ordered SnS0.5Se1.5 (P-1) by r²SCAN+rVV10 => volume 26 Å³/atom
PrPdSn (P-62m) by PBEsol => formation energy -0.9 eV/atom
scheelite HfGeO4, (001) in-plane biaxial strain of +2.4%, no out-of-plane cell relaxation by PBEsol (remark: without LO-TO splitting) => highest zone-center phonon 717 cm-1
Mo2Rh (I4/mmm) by vdW-DF2 => volume 16 Å³/atom
TiP-type ZrAs, P63/mmc starting geometry by LDA => formation energy -1.3 eV/atom
K2SnCd2Te4 (C2/m) by DSH => calculated band gap 1.8 eV
ZrMo2O8 (C2/m) by r²SCAN+D3(BJ) (remark: without LO-TO splitting) => highest zone-center phonon 998 cm-1
beta1-Cu3Al, (111) in-plane biaxial strain of +2%, no out-of-plane cell relaxation by EAM (force field) => lowest optical phonon at the zone centre (negative if imaginary) 141.0 cm⁻¹
CaGeC (P4/nmm) by MACE-MPA-0 (machine-learned potential) => shear modulus (Hill average) 23.51 GPa, Young's modulus (Hill average) 59.97 GPa, elastic constant C11 70.87 GPa, elastic constant C12 21.56 GPa, elastic constant C13 22.71 GPa, elastic constant C33 143.6 GPa
Ba2H3Br (P-3m1), applied [11-20]–[1-100] shear of +4.5% by r²SCAN+D4 => energy relative to the unstrained cell 3.024 meV/atom, shear stress 0.996 GPa
ordered Cs0.5Rb0.5CaAs (P4mm), using the CsRbCa2P2 cell parameters by r2SCAN => mean distance to the nearest neighbour 3.122 Å, mean distance from the As site to its 4 nearest neighbours 2.934 Å
W2Nb (Cmcm), +1.2% biaxial strain parallel to (100) by PET-OMAD-S (machine-learned potential) (remark: without LO-TO splitting) => highest zone-center phonon 240 cm-1